| formula | symmetry | case | theory | remark | result | experiment |
|---|---|---|---|---|---|---|
| tetragonal BiAsF10 | #83 | - | PBE+D3(BJ) | - | average ε_∞ 2.315; directionally averaged long-wavelength refractive index 1.522; double refraction (n_e − n_o) 0.085 | - |
| PtPdNi2Si4 | Pm | - | BLYP | - | V/N 14.7 Å³ per atom | - |
| trigonal InGaNAs | #156 | (11-20)-oriented surface, 5.6 Å film | GGA-PBEsol | - | γ_surf 0.69 J/m² | - |
| orthorhombic Ta5NbN6 | #25 | neutral niobium on the tantalum site (NbTa) (site 1 of 3), 24-atom cell, from the pure elements | r²SCAN | - | formation energy -0.07 eV | - |
| Sn2SiGeSe2S6 | - | sheet | PBEsol+D3(BJ) | - | calculated E_gap 0.50 eV | - |
| monoclinic SnSSe | #12 | 2D sheet, 2 layers | PBE+D3(BJ) | doubtful | hole eff. mass (directional harmonic avg.) 0.396 m_e | - |
| rhombohedral TiTa2NbC4 | #160 | silver-for-titanium substitution (AgTi), 1 in 4 | PET-OMat-S (machine-learned potential) | - | energy of substitution 6.67 eV | - |
| rhombohedral Li16Nb2N8O | #148 | neutral nitrogen vacancy (VN) (site 1 of 2), 27-atom cell | GGA-PBE | - | average outward relaxation of the first-neighbor shell around the defect 0.104 Å; greatest distance moved by any host atom 0.275 Å | - |
| layered hexagonal AlN | - | (10-10)-oriented surface, 8.6 Å film | GGA-PBE | - | VBM depth below vacuum 4.78 eV | AlN (P63mc): ionisation energy 9.5 eV (air-exposed epitaxial film, unchanged after sputter and anneal, synchrotron ARUPS) |
| InGaSe2 | P4/mmm | neutral Ga-on-In antisite, 32-atom cell, from the pure elements | r²SCAN | doubtful: it includes the strain energy of another functional's geometry | formation energy 0.22 eV | - |
| trigonal Sn2GeSi9 | #157 | - | r²SCAN | - | B_0 81 GPa | - |
| rhombohedral Ga2Al2C3 | #166 | (11-20)-oriented surface, 5.0 Å film | PBE+D3(BJ) | doubtful: it includes the strain energy of another functional's geometry | γ_surf 2.01 J/m² | - |
| anatase-type SnO2 | #141 | (001)-oriented surface, 10.4 Å film | GGA-PBE | - | average nearest-neighbour interatomic distance 2.089 Å; slab thickness between the outermost nuclei 8.963 Å; minimum atomic pair distance r_min 2.080 Å | - |
| orthorhombic ordered ZnS0.5Se0.5 | #26 | (010)-oriented surface, 20.5 Å film | GGA-PBEsol | doubtful: it includes the strain energy of another functional's geometry | γ_surf 0.47 J/m² | - |
| CoCu | P-3m1 | (10-10) surface, 4.4 Å film | GGA-PBE | - | calculated E_gap 0.00 eV | - |
| vacancy-ordered double perovskite Cs2PbCl6 | - | (111)-oriented surface, 6.3 Å film | PBE0@PBE | - | electron affinity (EA) 4.85 eV | - |
| rhombohedral NbS2 | #166 | 2D sheet, 1 layer | PBE+D3(BJ) | - | vacuum work function 5.30 eV | - |
| monoclinic ordered CdS0.6Se0.2Te0.2 | #8 | - | PBE+D3 | - | calculated occupied-unoccupied gap 0.000 eV | - |
| vacancy-ordered double perovskite Cs2MoCl6 | #225 | (111)-oriented surface, 12.2 Å film | GGA-PBE | - | average nearest-neighbour interatomic distance 2.685 Å; slab thickness between the outermost nuclei 8.908 Å; minimum atomic pair distance r_min 2.391 Å | - |
| Ta6SnPb | Pm-3 | neutral Pb vacancy, 32-atom cell, from the pure elements | PET-OMat-S (machine-learned potential) | - | formation energy 2.61 eV | - |
| high-temperature clinoenstatite (MgSiO3) | C2/c | (001) surface, 7.4 Å film | MACE-MPA-0 (machine-learned potential) | - | γ_surf 1.23 J/m² | - |
| orthorhombic RhAl5 | #38 | neutral rhodium vacancy (VRh), 36-atom cell, Rh-rich | AM05 | doubtful: it includes the strain energy of another functional's geometry | formation energy 2.82 eV | - |
| trigonal SrZn2Sb2 | #164 | - | AM05 | doubtful: it includes the strain energy of another functional's geometry | ΔH_f -0.37 eV atom⁻¹ | - |
| CrB-type CaSi | - | (001)-oriented surface, 9.7 Å film | revPBE+D3(BJ) | - | vacuum work function 3.44 eV | - |